{"formula": "ordered GaP0.875As0.125", "sg": "#42", "xc": "HSE", "remark": "doubtful: it includes the strain energy of another functional's geometry", "formation energy [eV per atom]": -0.50}
{"formula": "Ag2HgSiS2Te2", "sg": "Aem2", "xc": "PET-OMat-S (machine-learned potential)", "volume [Å³ per atom]": 28.5}
{"formula": "Al3CuSc2", "sg": "#156", "xc": "DFT-LDA", "formation energy [eV per atom]": -0.48}
{"formula": "AgAl4NiPtRh", "sg": "#47", "xc": "HSE", "computed band gap [eV]": 0.00}
{"formula": "BiLiO2", "sg": "#11", "xc": "MACE-MPA-0+D3(BJ) (machine-learned potential)", "bulk modulus [GPa]": 43}
{"formula": "Fe3Ni", "sg": "Cmmm", "xc": "EAM (force field)", "volume [Å³ per atom]": 11.7}
{"formula": "Pb3S2Se3Sn2", "sg": "#160", "xc": "r²SCAN", "formation energy [eV per atom]": -0.56}
{"formula": "PtW3", "sg": "#223", "case": "biaxially strained by -1% in the (001) plane", "xc": "GGA-PBEsol", "volume [Å³ per atom]": 15.3}
{"formula": "CsCuBr3", "sg": "I4/mmm", "xc": "HSE", "remark": "doubtful: it includes the strain energy of another functional's geometry", "formation energy [eV per atom]": -1.07}
{"formula": "LaO2TeY", "sg": "#107", "case": "biaxially strained by -1.6% in the (001) plane", "xc": "SevenNet-0 (machine-learned potential)", "volume [Å³ per atom]": 20.7}
{"formula": "filled skutterudite EuRu4Sb12", "xc": "r²SCAN+rVV10", "magnetic moment [μB per atom]": 0.37, "expt.": "saturation moment per atom = 0.429 μB (filled skutterudite, single crystal, printed per Eu)"}
{"formula": "AlAs3Ga3N", "sg": "#156", "xc": "GGA-PBEsol", "volume [Å³ per atom]": 19.8}
{"formula": "CHg2LaOs2", "sg": "#123", "xc": "r²SCAN", "volume [Å³ per atom]": 18.3}
{"formula": "O12SiSnW2Zn2", "sg": "#147", "xc": "GW (G0W0 from r²SCAN)", "computed band gap [eV]": 3.92}
{"formula": "Ag6Ni", "sg": "#139", "xc": "r²SCAN", "remark": "doubtful: the average over energy may be far from the value at the Fermi level itself, and can even change the other way", "density of states within about 0.2 eV of the Fermi level [states/eV per atom]": 0.399}
{"formula": "GaLiRhZn", "sg": "#6", "case": "uniaxial [001] strain of +2.25%, laterally clamped", "xc": "MVS", "density of states within about 0.2 eV of the Fermi level [states/eV per atom]": 0.273}
{"formula": "Ba2FePtZn6", "sg": "#225", "case": "2 GPa", "xc": "DFT-LDA", "density of states within about 0.2 eV of the Fermi level [states/eV per atom]": 0.509}
{"formula": "AlGa2P3", "sg": "#8", "case": "Cm ordering, 44% unlike pairs", "xc": "PBEsol+D3(BJ)", "computed smallest direct gap [eV]": 1.511}
{"formula": "InScN2", "sg": "P-3m1", "xc": "RPA@r²SCAN", "remark": "doubtful: it includes the strain energy of another functional's geometry", "formation energy [eV per atom]": -0.92}
{"formula": "rhenium ditelluride", "sg": "#187", "xc": "optB88-vdW", "remark": "doubtful: it includes the strain energy of another functional's geometry", "formation energy [eV per atom]": 0.28}
{"formula": "GePt4Si2SnZr4", "sg": "#6", "case": "-2.4% strain applied along the [001] axis", "xc": "GGA-PBEsol", "computed smallest direct gap [eV]": 1.056}
{"formula": "CdHg2Te5Zn2", "sg": "#160", "xc": "r²SCAN+D3(BJ)", "electron effective mass [electron masses]": 0.05}
{"formula": "F6Mn2Pb", "sg": "#162", "case": "opposite spins on successive (11-20) layers", "xc": "optB88-vdW+U+SOC", "remark": "doubtful: it includes the strain energy of another functional's geometry", "energy relative to the ferromagnetic start [meV per Mn atom]": -0.59}
{"formula": "Cr2Mg2O7", "sg": "#12", "case": "magnetic ordering: UUD", "xc": "r²SCAN", "computed band gap [eV]": 0.52}
{"formula": "Ge2Ni7V", "sg": "#139", "xc": "MS2", "density of states within about 0.2 eV of the Fermi level [states/eV per atom]": 0.449}
{"formula": "Al4As2NP", "sg": "#156", "xc": "GGA-PBEsol", "volume [Å³ per atom]": 18.9}
{"formula": "bct tin", "sg": "#139", "xc": "GGA-PBEsol", "elastic constant C13 [GPa]": 51.25, "elastic constant C33 [GPa]": 81.60, "elastic constant C44 [GPa]": 14.46, "Poisson's ratio (Hill average)": 0.381, "longitudinal speed of sound in a polycrystal [km/s]": 3.138, "transverse speed of sound in a polycrystal [km/s]": 1.377, "expt.": "Sn (I41/amd): longitudinal speed of sound = 3.38 km/s (293 K), transverse speed of sound = 1594 m/s, or 1.594 km/s (293 K); Sn (tetragonal, I41/amd): Poisson's ratio = 0.33 (298 K)"}
{"formula": "CsF6Mn", "sg": "#166", "case": "with the lattice vectors of CsReF6", "xc": "r²SCAN", "mean distance to the nearest neighbour [Å]": 1.951, "mean distance from the Mn site to its 6 nearest neighbours [Å]": 1.772}
{"formula": "Sr3Ta2O8", "sg": "R-3m", "xc": "SevenNet-0 (machine-learned potential)", "remark": "without LO-TO splitting", "highest zone-center phonon [cm⁻¹]": 868}
{"formula": "Mo2S6Ti", "sg": "#162", "case": "with the lattice vectors of Hf2TiS6", "xc": "PBEsol+SOC", "magnetic moment [μB per atom]": 0.08}
{"formula": "O6Sn2Ti", "sg": "#162", "xc": "GGA-PBEsol", "formation energy [eV per atom]": -2.09}
{"formula": "Ca2ZrO2Se2", "sg": "I4/mmm", "xc": "SevenNet-0 (machine-learned potential)", "elastic constant C44 [GPa]": 26.98, "Poisson's ratio (Hill average)": 0.275, "longitudinal speed of sound in a polycrystal [km/s]": 5.641, "transverse speed of sound in a polycrystal [km/s]": 3.141, "elastic Debye temperature [K]": 386.8}